1. ordered Ga$_{0.2}$Al$_{0.8}$As$_{0.8}$P$_{0.2}$ (#119): r²SCAN hole mass (harmonic mean over directions) 0.286 m_e
2. silver tungsten telluride (Ag$_2$WTe$_4$) (#121): rVV10 hole mass (harmonic mean over directions) 0.554 m_e, shear modulus (Hill average) 12.86 GPa, Young's modulus (Hill average) 32.72 GPa, elastic constant C11 51.03 GPa, elastic constant C12 12.26 GPa
3. ordered Mg$_{0.75}$Zn$_{0.25}$Se (#123): AM05 (remark: doubtful) hole mass (harmonic mean over directions) 0.469 m_e
4. ordered Sc$_{0.8}$Ga$_{0.2}$N (#71): OFR2 hole mass (harmonic mean over directions) 0.412 m_e
5. Te$_4$AsP$_3$I$_4$ (#156): DFT-LDA hole mass (harmonic mean over directions) 0.358 m_e, highest zone-centre vibration of the computed cell 303.6 cm⁻¹, energy of mixing from TeAsI and TePI in the P3m1 structure 2.212 meV/atom
6. calcium hafnium lead oxide (Ca$_3$Hf$_2$PbO$_9$) (#164): GGA-PBEsol hole mass (harmonic mean over directions) 1.404 m_e
7. SnGeSi4 (Imm2): TASK hole mass (harmonic mean over directions) 0.169 m_e
8. La$_2$OS$_2$ (#72): r²SCAN hole mass (harmonic mean over directions) 0.639 m_e
9. ordered GaAs$_{0.8}$Sb$_{0.2}$ (#8): r²SCAN hole mass (harmonic mean over directions) 0.099 m_e
10. Zn3Mg3Se5Te (P3m1): TASK hole mass (harmonic mean over directions) 0.544 m_e
11. YTaO4 (Cmc21): SOGGA hole mass (harmonic mean over directions) 2.109 m_e
12. Bi$_3$SbSi$_2$O$_{10}$ (#1): r²SCAN (remark: doubtful) hole mass (harmonic mean over directions) 1.692 m_e
13. CaSn2Se3 (Immm): AM05 hole mass (harmonic mean over directions) 0.141 m_e
14. Al$_4$NP$_2$As (#115): LAK (remark: doubtful) hole mass (harmonic mean over directions) 0.383 m_e
15. SrBaLiO$_6$I (#146): r²SCAN (remark: doubtful) hole mass (harmonic mean over directions) 1.464 m_e
16. VMnAl2 (F-43m): optB86b-vdW (remark: doubtful: the gap is so narrow that the bands may be inverted) hole mass (harmonic mean over directions) 0.532 m_e
17. BiBa$_4$Sb$_3$O$_{10}$ (#1): HSE hole mass (harmonic mean over directions) 1.644 m_e, shear modulus (Hill average) 21.39 GPa, Young's modulus (Hill average) 54.54 GPa, highest zone-centre vibration of the computed cell 669.4 cm⁻¹, energy of mixing from Ba2Bi2O5 and Ba2Sb2O5 in the P21/c structure -9.617 meV/atom, Poisson's ratio (Hill average) 0.275
18. Cs2Cd2SPo2 (C2/m): r²SCAN hole mass (harmonic mean over directions) 0.442 m_e
19. ordered CoPSe$_{0.75}$S$_{0.25}$ (#146): r²SCAN hole mass (harmonic mean over directions) 0.440 m_e, highest zone-centre vibration of the computed cell 437.6 cm⁻¹, energy of mixing from CoPS and CoPSe in the P213 structure 10.70 meV/atom
20. AlGaV2O8 (C2/m): GGA-PBEsol hole mass (harmonic mean over directions) 1.815 m_e, shear modulus (Hill average) 64.16 GPa, Young's modulus (Hill average) 160.8 GPa, highest zone-centre vibration of the computed cell 962.6 cm⁻¹, energy of mixing from GaVO4 and AlVO4 in the Cmcm structure -0.593 meV/atom, Poisson's ratio (Hill average) 0.253
21. YCuSnS3 (Ama2): GGA-PBEsol hole mass (harmonic mean over directions) 0.668 m_e
22. ScLiTe2 (R3m): TASK hole mass (harmonic mean over directions) 0.343 m_e
23. CdBaB$_2$O$_5$ (#5): r²SCAN hole mass (harmonic mean over directions) 2.587 m_e
24. Sc4S4TeSe (Imm2): mTASK (remark: doubtful) hole mass (harmonic mean over directions) 4.016 m_e